We ran HSE06 on r2SCAN geometries on an In atom (neighbours O at 2.10, 2.15, 2.20, 2.25 and 2.63 Å; H at 1.98 Å; nearest metal Zn at 3.07 Å; 1.98 Å from the defect) at an O vacancy holding one H (charge 0; as H on metal; the missing O was bonded to 4 In; nearest metals In at 1.9 Å, In at 2.0 Å, In at 2.5 Å, In at 2.9 Å and In at 4.1 Å) in amorphous In-Ga-Zn oxide (In:Ga:Zn = 10:1:1) (remark: not checked against measurements; a learned potential made the glass; it may ionize in a larger cell; this method's Ga and In couplings were 30 to 70% too small in two measured radicals; the isotropic part lacks core polarization; this form is never the stable one in HSE06) and found that its isotropic hyperfine interaction with the indium-115 nucleus is 642 MHz, its smallest-magnitude principal value of the ¹¹⁵In hyperfine tensor is 613 MHz, its second-strongest principal hyperfine coupling to the indium-115 nucleus is 617 MHz and its principal hyperfine parameter A_ii of ¹¹⁵In (largest in magnitude) is 696 MHz.
When an In atom (neighbours O at 2.10, 2.13, 2.16, 2.25 and 2.39 Å; nearest metal Zn at 3.19 Å; 3.67 Å from the defect) at an O vacancy (charge +1; the missing O was bonded to 1 In, 1 Ga and 2 Zn; nearest metals Ga at 2.0 Å, In at 2.1 Å, Zn at 2.7 Å, Zn at 2.8 Å and In at 3.3 Å) in low-density non-crystalline InGaZnO4 (mass density 4.75 g/cm³) is calculated with HSE06 on r2SCAN geometries (remark: not checked against measurements; a learned potential made the glass; this method's Ga and In couplings were 30 to 70% too small in two measured radicals; the isotropic part lacks core polarization; this form is never the stable one in HSE06), the isotropic hyperfine interaction with the indium-115 nucleus is 768 MHz, the smallest-magnitude principal value of the ¹¹⁵In hyperfine tensor is 736 MHz, the second-strongest principal hyperfine coupling to the indium-115 nucleus is 740 MHz and the principal hyperfine parameter A_ii of ¹¹⁵In (largest in magnitude) is 826 MHz.
We ran HSE06 on r2SCAN geometries on an In atom (neighbours O at 2.10, 2.14, 2.16, 2.43 and 2.44 Å; nearest metal Ga at 2.90 Å; 3.36 Å from the defect) with the most spin in its sphere at an O vacancy holding one H (charge 0; as H on metal; the missing O was bonded to 1 In and 2 Ga; nearest metals Ga at 1.7 Å, Ga at 1.9 Å, Ga at 3.0 Å, Ga at 3.2 Å and In at 3.3 Å) in amorphous In-Ga-O with In:Ga = 1:2 (remark: not checked against measurements; a learned potential made the glass; it may ionize in a larger cell; this method's Ga and In couplings were 30 to 70% too small in two measured radicals; the isotropic part lacks core polarization; this form is never the stable one in HSE06) and found that its isotropic hyperfine interaction with the indium-115 nucleus is 2974 MHz, its smallest-magnitude principal value of the ¹¹⁵In hyperfine tensor is 2912 MHz, its second-strongest principal hyperfine coupling to the indium-115 nucleus is 2918 MHz and its principal hyperfine parameter A_ii of ¹¹⁵In (largest in magnitude) is 3090 MHz.
We ran LAK on r2SCAN geometries on an In atom (neighbours O at 2.04, 2.10, 2.11 and 2.14 Å; nearest metal Ga at 3.38 Å; 4.35 Å from the defect) at an O vacancy (charge +1; the missing O was bonded to 2 In and 1 Ga; nearest metals In at 2.0 Å, Ga at 2.0 Å, In at 2.0 Å, In at 3.5 Å and In at 3.9 Å) in amorphous In-Ga oxide (In:Ga = 2:1) (remark: not checked against measurements; a learned potential made the glass; the structure isn't a minimum in HSE06; it may ionize in a larger cell; the isotropic part lacks core polarization; this form is never the stable one in HSE06) and found that its isotropic hyperfine interaction with the indium-115 nucleus is 92.0 MHz, its smallest-magnitude principal value of the ¹¹⁵In hyperfine tensor is 91.0 MHz, its second-strongest principal hyperfine coupling to the indium-115 nucleus is 92.0 MHz and its principal hyperfine parameter A_ii of ¹¹⁵In (largest in magnitude) is 94.0 MHz.
We ran r2SCAN on an In atom (neighbours O at 2.03 and 2.05 Å; H at 2.30 Å; nearest metal Zn at 3.17 Å; 2.3 Å from the defect) with the most spin in its sphere at an O vacancy holding one H (charge 0; as H on metal; the missing O was bonded to 1 In and 2 Zn; nearest metals Zn at 1.8 Å, Zn at 1.9 Å, In at 2.5 Å, Zn at 2.8 Å and In at 3.0 Å) in amorphous In-Ga-Zn-O (In:Ga:Zn = 1:1:4) (remark: not checked against measurements; a learned potential made the glass; this method's Ga and In couplings were 30 to 70% too small in two measured radicals; the isotropic part lacks core polarization; this form is never the stable one in HSE06) and found that its isotropic hyperfine interaction with the indium-115 nucleus is 6101 MHz, its smallest-magnitude principal value of the ¹¹⁵In hyperfine tensor is 6002 MHz, its second-strongest principal hyperfine coupling to the indium-115 nucleus is 6010 MHz and its principal hyperfine parameter A_ii of ¹¹⁵In (largest in magnitude) is 6291 MHz.
We ran LAK on r2SCAN geometries on an In atom (neighbours O at 2.08, 2.11, 2.15, 2.17 and 2.20 Å; nearest metal Zn at 3.12 Å; 2.37 Å from the defect) at an O vacancy with one H 3.1 Å away (charge 0; as H on metal; the missing O was bonded to 1 In, 1 Ga and 2 Zn; the metals nearest to the vacant site are Zn at 1.9 Å, In at 2.2 Å, In at 2.4 Å, Ga at 2.7 Å and Ga at 3.4 Å) in amorphous In-Ga-Zn-O (In:Ga:Zn = 4:2:3) (remark: not checked against measurements; a learned potential made the glass; it may ionize in a larger cell; the isotropic part lacks core polarization; this form is never the stable one in HSE06) and found that its isotropic hyperfine interaction with the indium-115 nucleus is 143 MHz, its smallest-magnitude principal value of the ¹¹⁵In hyperfine tensor is 140 MHz, its second-strongest principal hyperfine coupling to the indium-115 nucleus is 141 MHz and its principal hyperfine parameter A_ii of ¹¹⁵In (largest in magnitude) is 149 MHz.
When an In atom (neighbours O at 2.04, 2.06, 2.09 and 2.28 Å; nearest metal Zn at 3.19 Å; 1.94 Å from the defect) at an O vacancy with one H 2.3 Å away (charge 0; as H on metal; the missing O was bonded to 3 In; the metals nearest to the vacant site are In at 1.9 Å, In at 2.1 Å, In at 2.2 Å, In at 2.9 Å and In at 3.3 Å) in amorphous In-Zn-O with In:Zn = 5:1 is calculated with LAK on r2SCAN geometries (remark: not checked against measurements; a learned potential made the glass; it may ionize in a larger cell; the isotropic part lacks core polarization; this form is never the stable one in HSE06), the isotropic hyperfine interaction with the indium-115 nucleus is 1184 MHz, the smallest-magnitude principal value of the ¹¹⁵In hyperfine tensor is 1129 MHz, the second-strongest principal hyperfine coupling to the indium-115 nucleus is 1134 MHz and the principal hyperfine parameter A_ii of ¹¹⁵In (largest in magnitude) is 1290 MHz.